Calculated properties

| crystal | symmetry | system | theory | remark | result |
|---|---|---|---|---|---|
| 2H-molybdenum diselenide | - | platinum substituting for molybdenum | G0W0@r²SCAN + r²SCAN+rVV10 relaxation energies | spin-orbit coupling matters here, and is left out; less sure for a partly filled d or f shell; not converged with the cell's size; not checked against measurements | (0/-1) thermodynamic transition level above the valence band edge 0.63 eV |
| zinc-blende gallium arsenide | - | interstitial nickel atom, lowest formation energy configuration for each q | DD-r²SCAN | - | (+1/0) thermodynamic transition level above the valence band edge 0.36 eV; pressure dependence of the (+1/0) level above E<sub>V</sub>, d(E<sub>T</sub> − E<sub>V</sub>)/dP 0 meV/GPa; ∂(E<sub>CBM</sub> − ε(+1/0))/∂P 113 meV/GPa |
| wurtzite beryllium oxide | - | oxygen vacancy, total magnetization (μB): 1 for q = -3, 0 for q = -4, metastable minimum for q = -3 | DFT-HSE06 | one charge is never the lowest (negative U); the same atoms are lower as another defect; an unsure charge correction | (-3/-4) thermodynamic transition level above the valence band edge 8.67 eV; (-3/-4) thermodynamic transition level below the conduction band edge 0.89 eV |
| β-gallium oxide | C2/m, no. 12 | iron substituting for gallium complexed with fluorine substituting for oxygen, lowest formation energy configuration for each q | DFT-r2SCAN | the pair may not be bound; not checked against measurements | (+2/+1) thermodynamic transition level above the valence band edge 0.18 eV; pressure dependence of the (+2/+1) level above E<sub>V</sub>, d(E<sub>T</sub> − E<sub>V</sub>)/dP 15 meV/GPa; ∂(E<sub>CBM</sub> − ε(+2/+1))/∂P 30 meV/GPa |
| IGZO | P2/m, no. 10 | nitrogen substituting for oxygen complexed with lithium substituting for zinc, no cation disorder, O site with first shell of 2 Ga + 2 Zn at mean distance 2.03 Å, net spin moment 1 μB in charge state +1 and 0 μB in charge state 0 | DD-r²SCAN | one charge is never the lowest (negative U) | (+1/0) thermodynamic transition level above the valence band edge 2.20 eV; (+1/0) thermodynamic transition level below the conduction band edge 1.89 eV |
| ordered AlSb<sub>0.75</sub>As<sub>0.25</sub> | P-43m, no. 215 | copper substituting for aluminum, chemically ordered alloy | r²SCAN+rVV10 with HSE06 band edges + a polaron self-interaction correction | spin-orbit coupling matters here, and is left out; less sure for a partly filled d or f shell; may be too deep; a charge may not be stable; this method missed its lab check | (-1/-2) thermodynamic transition level above the valence band edge 0.97 eV; (-1/-2) thermodynamic transition level below the conduction band edge 0.45 eV |
| beta-silicon nitride | - | germanium substituting for silicon complexed with carbon substituting for silicon, total magnetic moment 1 μB for q = -1 and 0 μB for q = -2 | DFT-r2SCAN | this method missed its lab check | (-1/-2) thermodynamic transition level above the valence band edge 3.60 eV; (-1/-2) thermodynamic transition level below the conduction band edge 1.39 eV |
| 4H-SiC | P63mc | interstitial Ru, net spin 1 μB at charge -1 and 0 μB at charge -2 | DFT-HSE06 | - | (-1/-2) thermodynamic transition level above the valence band edge 2.45 eV; (-1/-2) thermodynamic transition level below the conduction band edge 0.69 eV |
| wurtzite gallium nitride | - | nitrogen vacancy complexed with manganese substituting for gallium, lowest formation energy configuration for each q | DD-r²SCAN | not checked against measurements | (+1/0) thermodynamic transition level above the valence band edge 1.01 eV; pressure dependence of the (+1/0) level above E<sub>V</sub>, d(E<sub>T</sub> − E<sub>V</sub>)/dP 3 meV/GPa; ∂(E<sub>CBM</sub> − ε(+1/0))/∂P 34 meV/GPa |
| O-site N dopant in amorphous InGaZnO (In/Ga/Zn = 2/2/1) | - | site: O, original bonds: O–Ga 1.85 Å, O–Ga 1.86 Å, O–In 2.25 Å | HSE06 (relaxed in HSE06) | a learned potential made the glass; not checked against measurements, and a related check on crystals missed; one site in one model; includes a lasting rearrangement of the glass | (+1/-1) thermodynamic transition level above the valence band edge 1.92 eV |
| hafnium silicate | I4<sub>1</sub>/amd, no. 141 | germanium substituting for hafnium, total magnetic moment 0 μB for q = 0 and 1 μB for q = -1 | DD-r²SCAN | one charge is never the lowest (negative U) | (0/-1) thermodynamic transition level above the valence band edge 4.82 eV; (0/-1) thermodynamic transition level below the conduction band edge 3.77 eV |
| Fe on Hf's site in free-standing monolayer 1T-HfSe2 | - | - | DFT-HSE06 | a shallow level, mostly set by the cell's size; depends on the cell's size; such values missed their lab check | (0/-1) thermodynamic transition level above the valence band edge 0.22 eV; (0/-1) thermodynamic transition level below the conduction band edge 1.14 eV; ε(0/-1) − E<sub>vac</sub> -5.91 eV |
| alpha-quartz GeO2 | P3121 | Ag on Ge's site | G0W0@r²SCAN + r²SCAN relaxation energies | less sure for a partly filled d or f shell; the host's gap may be too narrow; not converged with the cell's size; not checked against measurements | (0/-1) thermodynamic transition level above the valence band edge 3.06 eV; (-1/-2) thermodynamic transition level above the valence band edge 4.65 eV |
| ordered Ga<sub>0.875</sub>Al<sub>0.125</sub>As | F-43m, no. 216 | interstitial carbon atom, chemically ordered alloy | DFT-HSE06 | a lower state may be missing; spin-orbit coupling matters here, and is left out; this method missed its lab check | (+1/0) thermodynamic transition level above the valence band edge 0.28 eV; (+1/0) thermodynamic transition level below the conduction band edge 1.20 eV; (0/-1) thermodynamic transition level above the valence band edge 1.01 eV; (0/-1) thermodynamic transition level below the conduction band edge 0.48 eV |
| cubic yttrium oxide | - | iron substituting for yttrium, 6-fold O-coordinated Y site, mean distance 2.28 Å, total magnetic moment 5 μB for q = 0 and 4 μB for q = -1 | HISS | this method missed its lab check | (0/-1) thermodynamic transition level above the valence band edge 3.58 eV; (0/-1) thermodynamic transition level below the conduction band edge 2.84 eV |
| C substituting for Te beside an empty Te site in the other Te sublayer of an unsupported 2H-MoTe<sub>2</sub> monolayer | - | - | r²SCAN+rVV10 with spin–orbit coupling | such values missed their lab check | (+1/0) thermodynamic transition level above the valence band edge -0.25 eV; (+1/0) thermodynamic transition level below the conduction band edge 1.29 eV; ε(+1/0) − E<sub>vac</sub> -5.20 eV; (0/-1) thermodynamic transition level above the valence band edge 0.91 eV; (0/-1) thermodynamic transition level below the conduction band edge 0.13 eV; ε(0/-1) − E<sub>vac</sub> -4.04 eV |